Calculated properties

r2SCAN predicts that the 119Sn Mössbauer spectrum of Ca2InSn in P4/mmm has a chemical isomer shift of tin relative to SnO2 or CaSnO3 of 2.03 mm/s, an electric quadrupole splitting at the tin nucleus of 1.71 mm/s, an EFG tensor eigenvalue V_zz for Sn of -20.6 ×10²¹ V/m² and a (V_xx − V_yy)/V_zz at the Sn site of 0.00.

r2SCAN gives the 119Sn Mössbauer spectrum of Ti6Sn2N in Fm-3m a chemical isomer shift of tin relative to SnO2 or CaSnO3 of 1.49 mm/s, an electric quadrupole splitting at the tin nucleus of 0.00 mm/s, an EFG tensor eigenvalue V_zz for Sn of 0.019 ×10²¹ V/m² and a (V_xx − V_yy)/V_zz at the Sn site of 0.00.